Simulation summary

PET-OMat-S (machine-learned potential) gives monoclinic SnGeSi5C5 (Cm) (remark: doubtful: the cell and its end members may not have kept one structure) an excess enthalpy over a mechanical mixture of Cm Ge2Si5C5 and Cm Sn2Si5C5 of -33.84 meV/atom.